First-principles data

HSE06 hybrid DFT run on Al4B2N2As3P [P1], at 5 GPa finished: photon energy at which the absorption coefficient reaches 10 μm⁻¹ = 3.221 eV, reflectivity at 589 nm = 25.24 %, 589 nm refractive index = 3.018, extinction coefficient at 589 nm = 0.042, 193 nm refractive index = 2.923, extinction coefficient at 193 nm = 2.551
HSE06 hybrid DFT run on AlAgSe2 [P-4m2] finished: photon energy at which the absorption coefficient reaches 10 μm⁻¹ = 3.802 eV, reflectivity at 589 nm = 19.15 %, 589 nm refractive index = 2.549, extinction coefficient at 589 nm = 0.122, 193 nm refractive index = 2.346, extinction coefficient at 193 nm = 1.548 [expt.: AlAgSe2 (chalcopyrite, I-42d): refractive index = 2.47]